Relaxed structures from a DFT study of the reaction SH* → S* + H* (decomposition of an adsorbed fragment; the group's H moves to a surface As atom that is bonded to its site) at two bonded surface atoms (Ga-SH and As-H) on otherwise clean GaAs(110)

They can include metastable forms and reference structures, such as a clean host or a free molecule. Learned potentials proposed many of the starting structures, and made any amorphous part.

A slab (As30Ga30H14S), relaxed in r2SCAN+rVV10 with the first 24 atoms held:
75
Lattice="11.9806 0 0 0 11.2954 0 0 0 25" pbc="T T F"
H 0 0.529 6.033
H 3.994 0.529 6.033
H 7.987 0.529 6.033
H 1.997 3.73 6
H 5.99 3.73 6
H 9.984 3.73 6
H 0 6.176 6.033
H 3.994 6.176 6.033
H 7.987 6.176 6.033
H 1.997 9.378 6
H 5.99 9.378 6
H 9.984 9.378 6
As 0 1.412 7.282
As 3.994 1.412 7.282
As 7.987 1.412 7.282
Ga 1.997 2.824 7.282
Ga 5.99 2.824 7.282
Ga 9.984 2.824 7.282
As 0 7.06 7.282
As 3.994 7.06 7.282
As 7.987 7.06 7.282
Ga 1.997 8.472 7.282
Ga 5.99 8.472 7.282
Ga 9.984 8.472 7.282
Ga 4.003 5.574 9.244
Ga 7.984 5.572 9.242
Ga 11.975 5.571 9.238
Ga 0 11.219 9.242
Ga 3.995 11.213 9.227
Ga 7.984 11.224 9.244
As 1.999 4.169 9.286
As 5.992 4.154 9.303
As 9.982 4.159 9.294
As 1.997 9.805 9.295
As 5.992 9.804 9.297
As 9.981 9.813 9.288
As 3.999 1.33 11.229
Ga 1.992 2.739 11.245
As 7.986 1.32 11.267
As 11.978 1.323 11.264
Ga 6.003 2.749 11.292
Ga 9.977 2.744 11.271
As 3.997 6.953 11.277
As 7.995 6.958 11.269
As 11.968 6.964 11.258
Ga 1.994 8.368 11.257
Ga 5.998 8.375 11.265
Ga 9.98 8.396 11.257
As 1.99 4.201 13.226
As 1.987 9.808 13.249
As 9.975 9.841 13.243
Ga 4.001 11.175 13.204
As 6.003 4.13 13.298
As 9.972 4.161 13.278
Ga 7.966 5.592 13.34
Ga 11.958 5.601 13.322
As 6.015 9.81 13.263
Ga 11.979 11.241 13.316
Ga 7.983 11.282 13.348
Ga 4.037 5.583 13.351
Ga 1.831 2.414 14.807
Ga 2.004 7.97 14.811
Ga 6.005 7.971 14.835
Ga 9.983 8.007 14.801
Ga 9.956 2.33 14.86
As 4.031 1.431 15.11
Ga 6.202 2.747 15.318
As 7.998 1.116 15.517
As 11.95 1.119 15.513
As 3.996 6.798 15.501
As 8.012 6.804 15.496
As 11.976 6.806 15.474
H 3.851 0.488 16.277
S 5.958 3.982 17.175
H 6.822 3.22 17.87

A slab (As30Ga30H14S), relaxed in r2SCAN+rVV10 with the first 24 atoms held:
75
Lattice="11.9806 0 0 0 11.2954 0 0 0 25" pbc="T T F"
H 0 0.529 6.033
H 3.994 0.529 6.033
H 7.987 0.529 6.033
H 1.997 3.73 6
H 5.99 3.73 6
H 9.984 3.73 6
H 0 6.176 6.033
H 3.994 6.176 6.033
H 7.987 6.176 6.033
H 1.997 9.378 6
H 5.99 9.378 6
H 9.984 9.378 6
As 0 1.412 7.282
As 3.994 1.412 7.282
As 7.987 1.412 7.282
Ga 1.997 2.824 7.282
Ga 5.99 2.824 7.282
Ga 9.984 2.824 7.282
As 0 7.06 7.282
As 3.994 7.06 7.282
As 7.987 7.06 7.282
Ga 1.997 8.472 7.282
Ga 5.99 8.472 7.282
Ga 9.984 8.472 7.282
Ga 3.982 5.565 9.243
Ga 7.99 5.552 9.203
Ga 0.006 11.232 9.246
Ga 3.98 11.215 9.236
Ga 7.994 11.22 9.246
As 1.99 4.14 9.312
As 9.991 4.149 9.308
As 5.986 4.151 9.284
Ga 0.009 5.577 9.252
As 1.99 9.808 9.296
As 5.986 9.823 9.287
As 9.998 9.823 9.287
As 8.008 7.046 11.144
Ga 5.983 2.673 11.213
As 3.972 1.298 11.262
As 7.994 1.278 11.292
As 11.971 1.27 11.301
Ga 1.972 2.723 11.302
Ga 9.995 2.709 11.279
As 0.017 6.989 11.279
As 3.985 6.983 11.261
Ga 2.011 8.432 11.3
Ga 5.97 8.41 11.258
Ga 10.018 8.425 11.268
Ga 7.99 5.524 13.007
As 5.981 4.196 13.079
As 1.99 4.109 13.285
As 9.997 4.137 13.266
Ga 0.026 5.548 13.289
Ga 3.947 5.567 13.283
As 5.986 9.821 13.297
As 9.955 9.762 13.341
As 2.024 9.868 13.331
Ga 4.041 0.043 13.388
Ga -0.001 11.261 13.434
Ga 7.985 11.269 13.419
Ga 1.942 7.977 14.832
Ga 5.726 7.967 14.812
Ga 10.066 2.331 14.922
Ga 10.054 7.859 14.866
Ga 6.518 3.051 15.118
As 4.196 1.728 15.217
As 7.805 6.705 15.169
Ga 1.928 2.793 15.373
As 0.086 1.175 15.543
As 8.033 1.203 15.531
As 0.021 6.67 15.529
As 3.87 6.685 15.524
H 4.253 0.785 16.402
S 7.463 4.869 16.43
H 1.937 3.775 16.58

A slab (As30Ga30H14S), relaxed in r2SCAN+rVV10 with the first 24 atoms held:
75
Lattice="11.9806 0 0 0 11.2954 0 0 0 25" pbc="T T F"
H 0 0.529 6.033
H 3.994 0.529 6.033
H 7.987 0.529 6.033
H 1.997 3.73 6
H 5.99 3.73 6
H 9.984 3.73 6
H 0 6.176 6.033
H 3.994 6.176 6.033
H 7.987 6.176 6.033
H 1.997 9.378 6
H 5.99 9.378 6
H 9.984 9.378 6
As 0 1.412 7.282
As 3.994 1.412 7.282
As 7.987 1.412 7.282
Ga 1.997 2.824 7.282
Ga 5.99 2.824 7.282
Ga 9.984 2.824 7.282
As 0 7.06 7.282
As 3.994 7.06 7.282
As 7.987 7.06 7.282
Ga 1.997 8.472 7.282
Ga 5.99 8.472 7.282
Ga 9.984 8.472 7.282
Ga 0.015 5.574 9.241
Ga 7.985 5.57 9.233
Ga 0.002 11.221 9.241
Ga 3.992 11.218 9.242
Ga 7.986 11.211 9.231
As 2 4.148 9.305
As 5.985 4.167 9.285
As 9.989 4.171 9.287
Ga 3.983 5.577 9.251
As 1.998 9.803 9.303
As 5.984 9.801 9.3
As 9.986 9.81 9.284
As 7.999 1.322 11.238
Ga 6.01 2.739 11.243
As 7.984 6.968 11.246
Ga 9.987 8.375 11.238
As 3.996 1.35 11.252
As 11.978 1.318 11.259
Ga 1.975 2.752 11.301
Ga 9.993 2.75 11.254
As 3.982 6.931 11.308
As 0.004 6.966 11.264
Ga 2.008 8.391 11.286
Ga 5.97 8.368 11.267
As 5.983 4.168 13.221
As 10.005 9.798 13.218
Ga 4.05 11.225 13.245
As 1.953 4.102 13.315
As 9.975 4.165 13.261
Ga 0.017 5.588 13.319
Ga 7.985 5.598 13.296
As 6.028 9.814 13.267
As 2.002 9.863 13.288
Ga 8.029 11.232 13.268
Ga 11.963 11.279 13.335
Ga 3.935 5.548 13.397
Ga 9.936 2.296 14.793
Ga 1.994 7.994 14.827
Ga 5.982 7.963 14.823
Ga 9.984 7.982 14.798
Ga 6.347 2.631 15.029
As 3.526 1.303 15.343
Ga 1.532 2.799 15.362
As 8.018 1.034 15.461
As 11.834 1.078 15.499
As 3.982 6.806 15.522
As 7.988 6.781 15.464
As 11.976 6.802 15.477
H 3.34 0.129 16.285
S 4.813 2.607 16.636
H 1.69 3.715 16.6

A slab (As30Ga30H14S), relaxed in r2SCAN+rVV10 with the first 24 atoms held:
75
Lattice="11.9806 0 0 0 11.2954 0 0 0 25" pbc="T T F"
H 0 0.529 6.033
H 3.994 0.529 6.033
H 7.987 0.529 6.033
H 1.997 3.73 6
H 5.99 3.73 6
H 9.984 3.73 6
H 0 6.176 6.033
H 3.994 6.176 6.033
H 7.987 6.176 6.033
H 1.997 9.378 6
H 5.99 9.378 6
H 9.984 9.378 6
As 0 1.412 7.282
As 3.994 1.412 7.282
As 7.987 1.412 7.282
Ga 1.997 2.824 7.282
Ga 5.99 2.824 7.282
Ga 9.984 2.824 7.282
As 0 7.06 7.282
As 3.994 7.06 7.282
As 7.987 7.06 7.282
Ga 1.997 8.472 7.282
Ga 5.99 8.472 7.282
Ga 9.984 8.472 7.282
Ga 3.983 5.569 9.234
Ga 8.003 5.576 9.246
Ga 11.978 5.578 9.247
Ga -0.001 11.226 9.247
Ga 3.991 11.206 9.226
Ga 7.989 11.214 9.236
As 1.991 4.156 9.3
As 5.992 4.177 9.276
As 9.99 4.155 9.3
As 1.989 9.802 9.295
As 5.996 9.8 9.296
As 9.987 9.808 9.298
As 3.98 1.328 11.225
As 7.984 1.349 11.237
Ga 5.98 2.737 11.219
As 0.001 1.313 11.276
Ga 1.977 2.749 11.286
Ga 9.999 2.753 11.288
As 8.018 6.949 11.286
As 3.992 6.963 11.251
As 11.961 6.952 11.287
Ga 1.983 8.364 11.255
Ga 6.007 8.355 11.252
Ga 9.985 8.417 11.291
As 5.996 4.21 13.166
As 6.003 9.8 13.237
Ga 3.992 11.149 13.179
Ga 7.934 0.013 13.29
As 2.001 4.127 13.284
As 9.998 4.1 13.337
Ga 0.016 5.56 13.348
Ga 3.949 5.596 13.308
As 1.981 9.79 13.253
As 9.979 9.893 13.285
Ga 8.022 5.577 13.365
Ga 0.044 11.291 13.375
Ga 1.997 7.957 14.828
Ga 5.996 7.967 14.808
Ga 9.983 8.021 14.808
Ga 10.21 2.202 14.863
Ga 5.964 2.718 15.016
As 3.989 1.379 15.097
Ga 1.925 2.808 15.348
As 4.005 6.778 15.48
As 7.999 6.812 15.497
As 11.964 6.805 15.488
As 8.367 0.817 15.614
As 0.214 1.111 15.554
H 4.179 0.515 16.319
S 7.49 2.737 16.564
H 2.14 3.712 16.591
